formula & case & method & remark & stable charge with the Fermi level at the VBM of Si [e] & stable charge with the Fermi level at the CBM of Si [e] \\
\hline
interstitial H near the SiO2/Si(110) interface & 1.5 Å into the Si from interface 1, bonded to 2 Si at charge +1, bonded to 1 Si at charge -1 & hybrid DFT (HSE06) & one site in one model; shallow levels aren't counted; its depth differs with its charge & 1 & -1 \\